Compound, System, Method, Remark, Energy of the solute at its most stable segregation site minus that on a substitutional site in bulk TiN [eV]
Al substituting for Ti at the Σ3 (112)[1-10] symmetric tilt grain boundary in rock-salt TiN, one solute atom per 0.88 nm², DFT (PBEsol), not checked against measurements, -0.12